Simulation summary

LAK on r²SCAN geometries predicts that an O atom (bonded to 2 Ga and 2 Zn at 1.84 to 2.24 Å) in melt-quenched amorphous InGaZnO₄ (quench rate 270 K/ps) (defect-free, quenched sample 3) (remark: such values missed their lab check; a learned potential made the glass) has a C_Q (e²qQ/h) of ¹⁷O of -2.85 MHz.